We ran rev-vdW-DF2//r2SCAN+rVV10 on SiHMe3 adsorbed on Si(100)-(2×1), with one OH and one H on each dimer, and every OH on the same side of the row (coverage 0.85 per nm², intact) (remark: not checked against measurements) and found that its adsorption energy (negative if bound) is -0.35 eV.